First-principles data

1. Al4AsP2Sb in R3m, at 8 GPa: r2SCAN0 theoretical E_gap 1.3 eV
2. Cu2HgSe2Te2Zr in Fmm2, -1% biaxial strain in the (100) plane: Hartree-Fock theoretical E_gap 6.6 eV
3. AlN4Ti3 in Pm-3m: LDA density of states within about 0.4 eV of the Fermi energy 0.365 states/eV per atom, mixing energy relative to AlN and TiN in the Fm-3m structure 118.1 meV/atom
4. MgS3Zn2 in P3m1, on the lattice of MgZn2Se3: HSE06+BSE real part of the complex refractive index at 589 nm with excitonic effects 2.567
5. W5Au in Cmmm: r2SCAN+SOC density of states within about 0.2 eV of the Fermi energy 0.495 states/eV per atom
6. BiLuO8V2 in I-4: HSE06 E_form -2.5 eV per atom
7. Sc3ZrSn2 in P-4m2: PBEsol elastic stiffness constant C33 176.1 GPa, elastic stiffness constant C44 33.11 GPa, orientationally averaged unscreened plasma frequency 2.396 eV, unscreened plasma energy in the basal plane 2.696 eV, ωp ∥ c 1.642 eV, ⟨ρλ⟩ (orientational average) 21.03 10⁻¹⁶ Ω m²
8. MgRhSb in F-43m: LDA E_form -0.5 eV per atom